First-principles data

r2SCAN meta-GGA predicts that the (001) surface of EuRu2Ge2 [I4/mmm] (ending in Ge over 2 Ru) has an E_vac − E_F of 4.85 eV.
r2SCAN meta-GGA predicts that the (011) surface of La2PdCu [Amm2] (ending in La over Cu) has an E_vac − E_F of 2.34 eV.
RPA+ on HSE06's orbitals gives N_i diffusion in zincblende InP (net charge 0, unpaired electrons: 1) (remark: In r2SCAN, at the highest saddle, a mostly filled level lies 0.20 eV above the host's conduction edge, so with that method's gap the defect may not hold this charge there; The program warned of gap_may_close and lost_moment) a migration energy for three-dimensional diffusion of 1.44 eV.
r2SCAN meta-GGA predicts that Fe and Ga on each other's sites in Fe3Ga4 [C2/m] (charge: 0) has a total energy change on exchanging the positions of two nearby atoms of 1.03 eV.
r2SCAN meta-GGA predicts that the (001) surface of Cr2TiS4 [C2/m] (ending in Cr over S and, on the other side, ending in S over Ti) has a mean surface excess energy per unit area of 1.00 J m⁻² and a mean surface stress (f_xx + f_yy)/2 (tension positive) of 0.7 N/m.
HSE06 hybrid DFT gives a pair made of a fluorine-on-oxygen substitution and an indium-on-hafnium substitution (FO–InHf) in m-HfO2 a total magnetic moment in charge state +1 of 1 Bohr magnetons, a total magnetic moment in charge state 0 of 0 Bohr magnetons and a total magnetic moment in charge state -2 of 0 Bohr magnetons.
HSE06 hybrid DFT predicts that a (110)-oriented SnCaF6 surface [Fm-3m, No. 225] (outermost layer 2 F, subsurface CaSnF2, from the bulk band edges) has an electron affinity (EA) of 3.50 eV.
r2SCAN meta-GGA predicts that vacancy-assisted diffusion of substitutional titanium on platinum sites in fcc Pt (remark: The lowest form has the vacancy as far from the guest as the definition allows, so they may repel, and be kept together only by the definition) has a migration barrier in all three dimensions of 1.63 eV, a highest saddle-point energy for solute jumps of 1.63 eV, an activation energy of diffusion of 2.19 eV, a vacancy formation energy (E_vf) of 0.58 eV and an E_bind of the vacancy-impurity complex (attractive if > 0) of 0.02 eV.
r²SCAN with HSE06 band edges predicts that a carbon-on-nitrogen substitution (CN) in orthorhombic ZnGeN2 (site 4a at 0.1 0.14 0.39) has an emission FWHM at room temperature for electron capture in charge state 0 of 0.45 eV.
r2SCAN meta-GGA predicts that Si in dilute solid solution in PdErAs [Pnma, No. 62] (remark: it replaces As; with a chemical potential of -0.84 eV for the replaced atom) has a solution energy relative to the elemental solute of -0.07 eV.
r2SCAN meta-GGA gives a (001)-oriented AgCu2O10S2 surface [C2/m, No. 12] (outermost layer half a plane of AgO2, subsurface S) a tensile surface stress τ averaged over in-plane directions of -0.2 N/m.
r²SCAN with HSE06 band edges gives an yttrium-on-cadmium substitution (YCd) in CdCN2 [R-3m, No. 166] (in equilibrium with the phases into which the crystal would decompose) a formation energy (E_F = E_g/2) of 0.30 eV.